DFT results

An In atom (neighbours O at 2.07, 2.09, 2.14 and 2.24 Å; H at 1.80 Å; nearest metal Zn at 2.92 Å; 1.8 Å from the defect) at interstitial H (charge -1; as H on metal; nearest metals In at 1.8 Å, In at 1.9 Å, Zn at 2.8 Å, Ga at 2.9 Å and Zn at 3.2 Å) in amorphous mixed oxide of indium, gallium and zinc in the atomic proportions 5:1:3 was studied in HSE06 on r2SCAN geometries (remark: such values missed their lab check, which had only other elements; a learned potential made the glass; usually not the lowest form at this charge), where its quadrupole coupling C_Q of ¹¹⁵In equals -193 MHz and its field-gradient asymmetry η equals 0.14. An In atom (bonded to 6 O and 1 H; to 6 O without the defect; 2.27 Å from the defect) at interstitial H (charge -1; as H on metal; nearest metals In at 1.8 Å, In at 2.3 Å, Ga at 2.5 Å, In at 3.2 Å and Ga at 3.5 Å) in amorphous indium-gallium oxide (2:1 In:Ga) was studied in r²SCAN (remark: such values missed their lab check, which had only other elements; a learned potential made the glass; usually not the lowest form at this charge), where its quadrupole coupling C_Q of ¹¹⁵In equals 203 MHz and its field-gradient asymmetry η equals 0.74. An In atom (bonded to 6 O; 3.63 Å from the defect) at an O vacancy with one H 3.6 Å away (charge -1; as H on metal; the missing O was bonded to 3 In and 1 Ga; the metals nearest to the vacant site are Zn at 1.5 Å, Ga at 1.6 Å, In at 2.5 Å, Zn at 2.8 Å and Zn at 3.5 Å) in amorphous mixed oxide of indium, gallium and zinc in the atomic proportions 3:1:2 was studied in HSE06 on r2SCAN geometries (remark: such values missed their lab check, which had only other elements; a learned potential made the glass; it may ionize in a larger cell; metals trap two of the electrons, and in HSE06 such forms are almost never as stable as charge +1), where its quadrupole coupling C_Q of ¹¹⁵In equals -184 MHz. Within HSE06 on r2SCAN geometries, an In atom (bonded to 6 O; 3.93 Å from the defect) at an O vacancy holding one H (charge +1; as H on metal; the missing O was bonded to 2 In and 2 Zn; nearest metals Zn at 2.0 Å, In at 2.1 Å, Zn at 2.1 Å, In at 2.5 Å and Zn at 2.9 Å) in amorphous indium-zinc oxide (1:2 In:Zn) (remark: such values missed their lab check, which had only other elements; a learned potential made the glass) is found to have a quadrupole coupling C_Q of ¹¹⁵In of 103 MHz. An In atom (bonded to 5 O; 3.99 Å from the defect) at interstitial H (charge -1; as H on metal; nearest metals In at 1.9 Å, In at 2.0 Å, In at 2.9 Å, Zn at 3.1 Å and Zn at 3.4 Å) in amorphous indium-zinc oxide (5:1 In:Zn) was studied in LAK on r2SCAN geometries (remark: such values missed their lab check, which had only other elements; a learned potential made the glass; usually not the lowest form at this charge; the sign means little, as η is near 1), where its quadrupole coupling C_Q of ¹¹⁵In equals 142 MHz. An In atom (bonded to 6 O; 3.90 Å from the defect) at an O vacancy (charge +2; the missing O was bonded to 2 In, 1 Ga and 1 Zn; nearest metals Zn at 2.2 Å, Ga at 2.3 Å, In at 2.5 Å, In at 2.5 Å and Ga at 3.2 Å) in amorphous mixed oxide of indium, gallium and zinc in the atomic proportions 4:1:1 was studied in LAK on r2SCAN geometries (remark: such values missed their lab check, which had only other elements; a learned potential made the glass; includes a lasting rearrangement of the glass), where its quadrupole coupling C_Q of ¹¹⁵In equals -186 MHz. An In atom (bonded to 5 O at 2.08 to 2.20 Å) in amorphous mixed oxide of indium, gallium and zinc in the atomic proportions 3:1:1 (defect-free, quenched sample 6) was studied in HSE06 on r2SCAN geometries (remark: such values missed their lab check, which had only other elements; a learned potential made the glass), where its quadrupole coupling C_Q of ¹¹⁵In equals 171 MHz. Within r²SCAN, an In atom (bonded to 6 O at 2.09 to 2.31 Å) in amorphous indium-gallium oxide (3:1 In:Ga) (defect-free, quenched sample 6) (remark: such values missed their lab check, which had only other elements; a learned potential made the glass) is found to have a quadrupole coupling C_Q of ¹¹⁵In of 217 MHz and a field-gradient asymmetry η of 0.42. An In atom (bonded to 6 O; to 5 O without the defect; 2.82 Å from the defect) at interstitial H (charge +1; as a hydroxyl; nearest metals In at 2.6 Å, In at 2.6 Å, In at 2.6 Å, In at 2.7 Å and In at 2.8 Å) in In2O3 with an amorphous structure was studied in HSE06 on r2SCAN geometries (remark: such values missed their lab check, which had only other elements; a learned potential made the glass), where its quadrupole coupling C_Q of ¹¹⁵In equals 216 MHz. Within HSE06 on r2SCAN geometries, an In atom (bonded to 5 O at 2.02 to 2.30 Å) in amorphous indium-zinc oxide (2:1 In:Zn) (defect-free, quenched sample 7) (remark: such values missed their lab check, which had only other elements; a learned potential made the glass) is found to have a quadrupole coupling C_Q of ¹¹⁵In of -225 MHz. An In atom (bonded to 5 O at 2.08 to 2.16 Å) in amorphous mixed oxide of indium, gallium and zinc in the atomic proportions 2:3:1 (defect-free, quenched sample 8) was studied in HSE06 on r2SCAN geometries (remark: such values missed their lab check, which had only other elements; a learned potential made the glass), where its quadrupole coupling C_Q of ¹¹⁵In equals 307 MHz. An In atom (bonded to 6 O at 2.06 to 2.21 Å) in amorphous mixed oxide of indium, gallium and zinc in the atomic proportions 3:2:1 (defect-free, quenched sample 7) was studied in HSE06 on r2SCAN geometries (remark: such values missed their lab check, which had only other elements; a learned potential made the glass), where its quadrupole coupling C_Q of ¹¹⁵In equals 144 MHz. An In atom (bonded to 6 O; 3.16 Å from the defect) at interstitial H (charge +1; as a hydroxyl; nearest metals In at 2.4 Å, Zn at 2.5 Å, In at 2.6 Å, In at 2.7 Å and In at 3.0 Å) in amorphous In-Ga-Zn oxide (In:Ga:Zn = 5:1:6) was studied in LAK on r2SCAN geometries (remark: such values missed their lab check, which had only other elements; a learned potential made the glass; the sign means little, as η is near 1), where its quadrupole coupling C_Q of ¹¹⁵In equals -127 MHz. An In atom (bonded to 6 O; 3.73 Å from the defect) at interstitial H (charge -1; as H on metal; nearest metals Zn at 1.9 Å, In at 1.9 Å, Zn at 2.1 Å, Zn at 2.2 Å and In at 3.4 Å) in amorphous mixed oxide of indium, gallium and zinc in the atomic proportions 2:1:3 was studied in LAK on r2SCAN geometries (remark: such values missed their lab check, which had only other elements; a learned potential made the glass; usually not the lowest form at this charge; includes a lasting rearrangement of the glass), where its quadrupole coupling C_Q of ¹¹⁵In equals 214 MHz. Within LAK on r2SCAN geometries, an In atom (bonded to 5 O; 3.58 Å from the defect) at an O vacancy with one H 3.3 Å away (charge -1; as H on metal; the missing O was bonded to 2 Ga and 1 Zn; the metals nearest to the vacant site are Ga at 1.6 Å, In at 2.0 Å, Ga at 2.2 Å, Zn at 3.3 Å and In at 3.7 Å) in amorphous mixed oxide of indium, gallium and zinc in the atomic proportions 10:1:1 (remark: such values missed their lab check, which had only other elements; a learned potential made the glass; it may ionize in a larger cell; metals trap two of the electrons, and in HSE06 such forms are almost never as stable as charge +1; includes a lasting rearrangement of the glass) is found to have a quadrupole coupling C_Q of ¹¹⁵In of 89 MHz. Within HSE06 on r2SCAN geometries, an In atom (bonded to 6 O; 3.83 Å from the defect) at an O vacancy with one H 2.3 Å away (charge -1; as H on metal; the missing O was bonded to 1 In and 3 Zn; the metals nearest to the vacant site are In at 1.5 Å, Zn at 1.7 Å, Zn at 1.9 Å, Zn at 2.4 Å and Zn at 3.4 Å) in amorphous In-Zn oxide (In:Zn = 1:1) (remark: such values missed their lab check, which had only other elements; a learned potential made the glass; it may ionize in a larger cell; metals trap two of the electrons, and in HSE06 such forms are almost never as stable as charge +1) is found to have a quadrupole coupling C_Q of ¹¹⁵In of 204 MHz. Within HSE06 on r2SCAN geometries, an In atom (bonded to 5 O; 3.81 Å from the defect) at interstitial H (charge -1; as a hydroxyl; nearest metals Ga at 2.4 Å, Ga at 2.5 Å, In at 2.5 Å, Ga at 3.3 Å and Ga at 3.5 Å) in amorphous In-Ga-Zn oxide (In:Ga:Zn = 1:4:1) (remark: such values missed their lab check, which had only other elements; a learned potential made the glass; the structure isn't a minimum in HSE06; metals trap two of the electrons, and in HSE06 such forms are almost never as stable as charge +1; includes a lasting rearrangement of the glass; the sign means little, as η is near 1) is found to have a quadrupole coupling C_Q of ¹¹⁵In of 176 MHz. An In atom (neighbours O at 2.05, 2.11, 2.17, 2.25, 2.27 and 2.55 Å; nearest metal Zn at 3.14 Å; 2.74 Å from the defect) at interstitial H (charge +1; as a hydroxyl; nearest metals Zn at 2.4 Å, In at 2.6 Å, In at 2.7 Å, Zn at 2.9 Å and Zn at 3.0 Å) in amorphous mixed oxide of indium, gallium and zinc in the atomic proportions 1:1:2 was studied in r²SCAN (remark: such values missed their lab check, which had only other elements; a learned potential made the glass), where its quadrupole coupling C_Q of ¹¹⁵In equals -337 MHz and its field-gradient asymmetry η equals 0.83. An In atom (with a share of the trapped electrons; neighbours O at 2.08, 2.13, 2.13 and 2.32 Å; H at 2.36 Å; nearest metal Ga at 2.78 Å; 2.23 Å from the defect) at an O vacancy with one H 2.2 Å away (charge -1; as H on metal; the missing O was bonded to 3 In and 1 Ga; the metals nearest to the vacant site are Ga at 1.6 Å, In at 2.2 Å, In at 2.5 Å, In at 2.5 Å and Ga at 3.4 Å) in amorphous mixed oxide of indium, gallium and zinc in the atomic proportions 2:1:2 was studied in r²SCAN (remark: such values missed their lab check, which had only other elements; a learned potential made the glass; it may ionize in a larger cell; metals trap two of the electrons, and in HSE06 such forms are almost never as stable as charge +1), where its quadrupole coupling C_Q of ¹¹⁵In equals 199 MHz and its field-gradient asymmetry η equals 0.65. An In atom (bonded to 5 O; 2.20 Å from the defect) at an O vacancy (charge +2; the missing O was bonded to 1 In and 2 Zn; nearest metals Zn at 2.0 Å, In at 2.2 Å, Zn at 2.4 Å, Ga at 2.7 Å and Ga at 2.7 Å) in InGaZnO4 with an amorphous structure was studied in r²SCAN (remark: such values missed their lab check, which had only other elements; a learned potential made the glass; the sign means little, as η is near 1), where its quadrupole coupling C_Q of ¹¹⁵In equals 259 MHz and its field-gradient asymmetry η equals 0.99.